* FeSi-type OsSi: r²SCAN, quasi-harmonic to first order average linear CTE at room temperature (r2SCAN) 4.3 ppm/°C, average linear thermal expansion coefficient from 300 to 1000 K calculated with r2SCAN 4.7 ppm/°C, mode-averaged Grüneisen parameter at room temperature calculated with the r²SCAN functional 1.08, r2SCAN thermal pressure coefficient at room temperature 2.86 MPa/K